DFT results

Crystal & Space group & Method & Mean spin-splitting energy ⟨ΔE⟩ at EF (r²SCAN) [meV] \\
\hline
Li3IrGe & R3m & r²SCAN with spin-orbit coupling & 239 \\
Nb2Pt3Sn2Sb & Imm2 & r²SCAN with spin-orbit coupling & 60 \\
Zr2Te5 & Pmm2 & r²SCAN with spin-orbit coupling & 70 \\
TaMoTe4 & Pmn21 & r²SCAN with spin-orbit coupling & 33 \\
LiPt2Pb3 & R3m & r²SCAN with spin-orbit coupling & 110 \\
AgTl3Bi & Amm2 & r²SCAN with spin-orbit coupling & 186 \\
TaSeS & Cm & r²SCAN with spin-orbit coupling & 164 \\
HfReSi & P-62m & r²SCAN with spin-orbit coupling & 118 \\
Au3Pb2Bi & P3m1 & r²SCAN with spin-orbit coupling & 165 \\
PtZnGe & F-43m & r²SCAN with spin-orbit coupling & 218 \\
AgPb & P-6m2 & r²SCAN with spin-orbit coupling & 143 \\
PbInNbS2 & R3m & r²SCAN with spin-orbit coupling & 212 \\